NdCdAsO [P4/nmm]
functional: r2SCAN+rVV10
remark: 4f levels left out
calculated band-gap energy: 1.46 eV

La10Sn4O3 [I4/mmm], wavelength: 555, thickness: 200
functional: PBEsol, from the optical spectrum
plasma frequency of the conduction electrons: 3.22 eV